Computed values

Crystal  Space group  Functional  Result  expt.
hexagonal Hg3ZnS2Cl4  P6_3mc, No. 186  r2SCAN meta-GGA  theoretical E_g (direct) 2.83 eV  optical gap 2.65 eV (hexagonal)
rhombohedral GaGe2As  R3m, No. 160  HSE06 hybrid DFT  theoretical E_g (direct) 1.11 eV  -
Rb3Ga5Al4  I-4m2  HSE06 hybrid DFT  theoretical E_g (direct) 0.49 eV  -
elpasolite K2NaScF6  -  HSE06+D3  theoretical E_g (direct) 9.27 eV; crystallographic density D_x 2.92 g/cm³; E_compound − E_competing phases 6 meV/atom  -
monoclinic NOClF2  Pm, No. 6  r2SCAN meta-GGA  theoretical E_g (direct) 2.11 eV  -
Ba2TaO3N  Immm  HSE06 hybrid DFT  theoretical E_g (direct) 1.87 eV; theoretical E_gap with SO coupling 1.85 eV; crystallographic density D_x 7.62 g/cm³; E_compound − E_competing phases 42 meV/atom  -
tetragonal Sr2TiGeO6  P4/mmm, No. 123  HSE06 hybrid DFT  theoretical E_g (direct) 4.21 eV  -
orthorhombic RbLaSe3  Pmmn, No. 59  HSE06 hybrid DFT  theoretical E_g (direct) 2.30 eV  -